Task: estimate the optB88-vdW result for a sheet of TiBr3 [R-3] (1 layer).
Answer: magnetic moment per atom 0.25 Bohr magnetons per atom

Task: estimate the DFT-PBEsol result for the (001) surface of ramsdellite MnO2 [Pnma] (4.6 Å film) (remark: not the ground state).
Answer: magnetic moment per atom 1.00 Bohr magnetons per atom

Task: estimate the DFT-PBEsol result for the (001) facet of beta-Co (5.2 Å thick).
Answer: magnetic moment per atom 1.81 Bohr magnetons per atom

Task: estimate the DFT-PBE result for the (110) surface of Mn2IrAu [P4/mmm] (5.9 Å film) (remark: not the ground state).
Answer: magnetic moment per atom 2.09 Bohr magnetons per atom

Q: What does rSCAN give for ilmenite TiCoO3?
A: The magnetic moment per atom is 0.60 Bohr magnetons per atom.

Q: What does LDA+U give for CuV2O6 [P-1]?
A: The magnetic moment per atom is 0.11 Bohr magnetons per atom.

Q: What does rev-vdW-DF2 give for a freestanding sheet of CoNiBr4 [C2/m] (thickness 1 layer)?
A: The magnetic moment per atom is 0.81 Bohr magnetons per atom.

Task: estimate the optB88-vdW result for Hf2MoWFe8 [P3m1] (remark: doubtful).
Answer: magnetic moment per atom 0.18 Bohr magnetons per atom

Q: What does HSE03 give for CdCl2-type CoCl2?
A: The magnetic moment per atom is 1.00 Bohr magnetons per atom.

Q: What does r²SCAN+rVV10 give for the (110) facet of TiWNi2 [P4/mmm] (3.7 Å thick)?
A: The magnetic moment per atom is 0.00 Bohr magnetons per atom.

Q: What does LDA+U give for a freestanding sheet of NiClI [R3m] (thickness 1 layer)?
A: The magnetic moment per atom is 0.67 Bohr magnetons per atom.

Q: What does DFT-PBEsol give for the (010) facet of CrNiTe2 [Imm2] (5.7 Å thick)?
A: The magnetic moment per atom is 0.93 Bohr magnetons per atom.

Task: estimate the DFT-PBE result for CaCo2P2 [I4/mmm].
Answer: magnetic moment per atom 0.23 Bohr magnetons per atom

Task: estimate the DFT-r2SCAN result for MgMnRh4O8 [F-43m].
Answer: magnetic moment per atom 0.36 Bohr magnetons per atom

Q: What does DFT (LDA) give for CoPd [R-3m]?
A: The magnetic moment per atom is 1.07 Bohr magnetons per atom.
In the lab, CoPd (Fm-3m) shows a saturation moment per atom of 1.16 μB (extrapolated to 0 K and infinite field, magnetic induction).

Q: What does DFT (LDA) give for the (0001) facet of Pt2Ni [P-3m1] (6.5 Å thick)?
A: The magnetic moment per atom is 0.50 Bohr magnetons per atom.

Q: What does DFT (LDA) give for the (110) surface of Heusler TiCo2Sn [Fm-3m] (6.4 Å film)?
A: The magnetic moment per atom is 0.00 Bohr magnetons per atom.

Q: What does DFT-r2SCAN give for the (0001) surface of Fe3Sn [P63/mmc] (6.4 Å film)?
A: The magnetic moment per atom is 1.93 Bohr magnetons per atom.

Task: estimate the DFT-PBE result for the (100) facet of LiFeAs [P4/nmm] (5.7 Å thick).
Answer: magnetic moment per atom 0.53 Bohr magnetons per atom

Task: estimate the DFT-PBE result for the (111) facet of Fe3Si [Pm-3m] (6.2 Å thick).
Answer: magnetic moment per atom 1.63 Bohr magnetons per atom

Q: What does PW91 give for the (100) surface of La2NiS4 [I4/mmm] (7.0 Å film)?
A: The magnetic moment per atom is 0.11 Bohr magnetons per atom.

Task: estimate the DFT-PBEsol result for Co2Ni2Cu3Pd [Pmm2].
Answer: magnetic moment per atom 0.58 Bohr magnetons per atom

Task: estimate the DFT-r2SCAN result for the (001) surface of CrB [Cmcm] (14.5 Å film) (remark: doubtful).
Answer: magnetic moment per atom 0.15 Bohr magnetons per atom

Task: estimate the DFT-PBEsol result for the (001) facet of V4GaS8 [F-43m] (4.8 Å thick).
Answer: magnetic moment per atom 0.23 Bohr magnetons per atom

Task: estimate the DFT-r2SCAN result for HfVO4 [P21].
Answer: magnetic moment per atom 0.17 Bohr magnetons per atom

Q: What does DFT (LDA) give for 1T-VTe2 [P-3m1]?
A: The magnetic moment per atom is 0.24 Bohr magnetons per atom.

Q: What does DFT (LDA) give for a sheet of CdMnCl4 [C2/m] (2 layers)?
A: The magnetic moment per atom is 0.83 Bohr magnetons per atom.

Task: estimate the DFT (LDA) result for NiO [Fm-3m].
Answer: magnetic moment per atom 0.00 Bohr magnetons per atom

Task: estimate the DFT-PBEsol result for the (100) facet of FeAlF5 [Immm] (9.0 Å thick).
Answer: magnetic moment per atom 0.57 Bohr magnetons per atom

Q: What does revPBE give for Sr2SbVO6 [Pm]?
A: The magnetic moment per atom is 0.07 Bohr magnetons per atom.

Task: estimate the DFT-r2SCAN result for Co3Ge2S2 [R-3m].
Answer: magnetic moment per atom 0.14 Bohr magnetons per atom

Q: What does DFT-PBEsol give for the (100) facet of CoPdGe [P4/nmm] (7.1 Å thick)?
A: The magnetic moment per atom is 0.27 Bohr magnetons per atom.